Simulation summary

Crystal	Case	Method	Remark	s-orbital spin population in the atom's PAW sphere [electrons]	p-orbital spin population in the atom's PAW sphere [electrons]
reduced-density amorphous InGaZnO₄ (ρ = 5.24 g cm⁻³)	O atom (neighbours Ga at 1.81 Å (which has 3 O), Zn at 1.94 Å (4 O), Zn at 1.95 Å (4 O); 2.88 Å from the defect) at an O vacancy (charge +1; the missing O was bonded to 2 Ga and 1 Zn; nearest metals Ga at 1.7 Å, Ga at 1.8 Å, Zn at 3.3 Å, Ga at 3.9 Å and In at 3.9 Å)	r²SCAN	a learned potential made the glass; this form is never the stable one in HSE06	0.005	0.050